Task: estimate the RPBE//rev-vdW-DF2 result for the reaction Rh(acac)3* → Rh(CH3C(O)CHC(CH2)O)(acac)2* + H* on Rh(111) precovered with 5.1 H per nm² (1.57 nm² cell, acac: acetylacetonate) (remark: any barrier to entering the layer is left out).
Answer: energy of the transition state relative to the gas-phase reactant 2.29 eV

Q: What does harmonic transition-state theory on optB88-vdW//rev-vdW-DF2 give for the reaction BC* → B* + C* on Si-terminated C54-TiSi2(111) (remark: the same calculation in rev-vdW-DF2 missed its lab check on barriers; the surface itself rearranges; the saddle has no imaginary mode on a rigid slab)?
A: The log10 of the backward rate constant in s⁻¹ (300 °C, per site at unit coverages) is 1.7.